native oxide of Co metal (wurtzite CoO(0001) model, 5.7 bridging OH groups per nm²), reaction HfCl4 → HfCl3* + Cl* at a full inhibitor layer of aniline (bound by aniline + OH* → C6H6N* + H2O; 3.6 per nm²), less one molecule per cell,, 1.40 nm² supercell, gas pressure 10 Pa by transition-state theory on r²SCAN+rVV10 (remark: not checked against measurements; the product can fall back, so it assumes a further step that takes 1 s; with estimated vibrations) → base-10 logarithm of the per-site net rate in s⁻¹ at 150 °C, assuming no competing reactions -1.9, base-10 logarithm of the per-site net rate in s⁻¹ at 250 °C, assuming no competing reactions -1.3, base-10 logarithm of the per-site net rate in s⁻¹ at 350 °C, assuming no competing reactions -0.9
gaseous In(AsH3), name: (arsine)indium by ωB97M-V without VV10//ωB97X-D3(BJ) → permanent dipole moment 1.60 D
C [Fd-3m], F on C's site, in its lowest form at each charge by DD-r²SCAN → minimum eigenvalue of the elastic dipole tensor P(q = -1), electron chemical potential at the VBM (positive for a defect that expands the host) 15.8 eV, middle principal elastic dipole moment at charge -1, Fermi level at VBM (sign convention: positive expands the crystal) 15.8 eV, P_1 in the -1 charge state for E_F = E_v (elastic dipole principal values ordered P_1 ≥ P_2 ≥ P_3, positive for dilatation of the crystal) 32.0 eV
low-density amorphous InGaZnO4 (5.24 g/cm³), In atom (bonded to 5 O; 3.90 Å from the defect) at an O vacancy holding one H (charge +1; as H on metal; the missing O was bonded to 1 Ga and 2 Zn; nearest metals Ga at 1.6 Å, Zn at 2.0 Å, Zn at 2.1 Å, Zn at 3.4 Å and Ga at 3.6 Å) by HSE06 on r²SCAN geometries (remark: such values missed their lab check, which had only other elements; a learned potential made the glass) → nuclear quadrupole interaction constant C_Q(¹¹⁵In) -172 MHz
fully CH3-capped Si(111) (1:1 ratio of CH3 to top-layer Si), etch step (*Si)3Si(CH3) + H2O(g) + H2O(g) → (*Si)2Si(CH3)(OH) + *SiH + H2O(g) (H2O breaking the Si-Si back bond, with a second H2O as the proton's relay), 1.15 nm² supercell by r²SCAN+rVV10 (remark: this method missed its lab check on barriers; a higher saddle may lie on the way; the saddle covers only a later part of the step; the saddle covers only part of the step) → E_a,rev (from adsorbed products) 2.56 eV
a-SiC:H (42 at.% H, Si40C44H60), one NO molecule, at the bottleneck found in one amorphous cell, encircled by 9 Si and 9 C atoms, centered 1.84 Å from the closest unperturbed network atom, N and H making the closest contact at 1.84 Å by PBE0-D3(BJ) on r²SCAN+rVV10 geometries (remark: not checked against measurements; the glass is a bond-switching model; the search can miss sites where the gas takes an electron or reacts; for the intact gas, which may also react with the glass) → permeation barrier (highest point on the lowest-barrier path through the glass, relative to the free gas) 1.40 eV, diffusion activation energy E_D (maximum along the most favourable pathway through the glass, measured from the most stable site) 1.71 eV
beta-silicon nitride, Ge–vacancy defect pair (GeSi–VN), nitrogen site having 3 silicon neighbours, mean distance 1.74 Å, excess of spin-up over spin-down worth 1 μB at charge -2 and 0 μB at charge -3, charge -2 relaxed to a metastable form by HISS (remark: it has rearranged away from the named sites) → generalized coordinate change ΔQ, charge states -2/-3 2.76 amu^½ Å, largest atomic displacement between the -2 and -3 charge states 0.28 angstrom
HCl on α-cristobalite SiO2(101) with 4.9 Cl/nm², molecular adsorbate, areal density 0.61 nm⁻² by r²SCAN+rVV10 → slab deformation energy 0.03 eV, adsorbate preparation energy 0.00 eV, interaction term of the adsorption energy, with adsorbate and surface in their deformed geometries -0.22 eV, nonlocal dispersion component of E_ads -0.13 eV, ΔZPE of adsorption 0.03 eV, highest harmonic wavenumber of the adsorbate 2857 cm-1